Calculated properties

Crystal & Case & Functional & Remark & Result \\
\hline
low-density amorphous structure of InGaZnO$_4$ at 4.75 grams per cubic centimetre & Ga atom (bonded to 4 O; 3.97 Å from the defect) at an O vacancy holding one H (charge +1; as H on metal; the missing O was bonded to 1 Ga and 2 Zn; nearest metals Ga at 1.8 Å, Zn at 2.1 Å, Zn at 2.8 Å, In at 3.1 Å and Ga at 3.7 Å) & LAK on r2SCAN geometries & such values missed their lab check; a learned potential made the glass & C_Q(⁷¹Ga) 34.5 MHz \\
amorphous indium gallium zinc oxide with an atomic ratio of In:Ga:Zn = 1:3:6 & Ga atom (bonded to 4 O; 3.84 Å from the defect) at an O vacancy (charge 0; the missing O was bonded to 1 Ga and 3 Zn; nearest metals Zn at 1.5 Å, Ga at 1.5 Å, Zn at 2.0 Å, Zn at 2.3 Å and Zn at 3.4 Å) & LAK on r2SCAN geometries & such values missed their lab check; a learned potential made the glass & C_Q(⁷¹Ga) 9.9 MHz \\
Ga$_2$O$_3$ with an amorphous structure & Ga atom (bonded to 4 O; 3.66 Å from the defect) at interstitial H (charge -1; as a hydroxyl; nearest metals Ga at 2.4 Å, Ga at 2.7 Å, Ga at 3.6 Å, Ga at 3.7 Å and Ga at 3.7 Å) & r2SCAN meta-GGA & such values missed their lab check; a learned potential made the glass; metals trap two of the electrons, and in HSE06 such forms are almost never as stable as charge +1 & C_Q(⁷¹Ga) -23.0 MHz; EFG asymmetry parameter η 0.55 \\
amorphous indium gallium zinc oxide with an atomic ratio of In:Ga:Zn = 2:2:1 & Ga atom (bonded to 4 O; 3.72 Å from the defect) at interstitial H (charge -1; as H on metal; nearest metals In at 1.8 Å, In at 2.1 Å, Ga at 3.3 Å, Zn at 3.4 Å and In at 3.6 Å) & r2SCAN meta-GGA & such values missed their lab check; a learned potential made the glass; usually not the lowest form at this charge & C_Q(⁷¹Ga) -13.3 MHz; EFG asymmetry parameter η 0.19 \\